[PBEsol ΔSCF on r²SCAN+rVV10 geometries] hydroxylated α-cristobalite SiO2(101) (single silanols, 4.9 OH/nm²), surface O atom (bonded to Si, and to Mo of the adsorbate; 0.4 Å below the adsorbate-free surface's top heavy atom) beside the adsorbed product of the step O-H* + Mo(NtBu)2(NMe2)2 → O-Mo(NtBu)2(NMe2)* + HNMe2, adsorbed at an areal density of 0.61/nm² (remark: its lab check passed, but had no case like this; the product may have lower forms): binding energy E_b of the oxygen 1s level with respect to the vacuum level of the surface without adsorbates (calibrated to one measured line) = 536.65 eV, O 1s BE shift from the substrate signal = -1.29 eV